DFT results

PBEsol+DMFT gives Ti₃SiO (Cmcm) a maximum long-time d-shell magnetic moment in the paramagnetic phase of 0.110 μ_B and an instantaneous d-shell moment (maximum over sites) of 1.614 μ_B.
PBEsol+DMFT gives a Ni dopant on a Ru site (next to 1 Ag, 7 Al, 2 Co and 4 Ru) in Ru₃CoAgAl₅ (Cm) (site fraction 1/9) a maximum long-time d-shell magnetic moment in the paramagnetic phase of 1.709 μ_B and an instantaneous d-shell moment (maximum over sites) of 1.926 μ_B.
PBEsol+DMFT gives Ga substituting for B in Fe2B (I4/mcm) (6.25% Ga) a maximum long-time d-shell magnetic moment in the paramagnetic phase of 0.932 μ_B and an instantaneous d-shell moment (maximum over sites) of 1.958 μ_B.
PBEsol+DMFT predicts that Ca₃MnCo₂Ru₃P₆ (F222) has a maximum long-time d-shell magnetic moment in the paramagnetic phase of 0.325 μ_B, an instantaneous d-shell moment (maximum over sites) of 1.919 μ_B and a mass enhancement factor of 1.207.